* monoclinic MnMoS3 (space group P21/m): DFT-LDA (remark: not the ground state) density of states within about 0.2 eV of the Fermi level 0.494 states/eV per atom, spin polarisation near the Fermi level -0.75 %, largest spin moment on one atom 1.588 μB
* monoclinic Nb6C5, uniaxially strained by +2.4% along [100]: LAK density of states within about 0.4 eV of the Fermi level 0.337 states/eV per atom